Simulation summary

[r²SCAN] monoclinic sodium iron sulfide (Na7Fe2S6) (C2/m): formation energy per atom = -1.13 eV atom⁻¹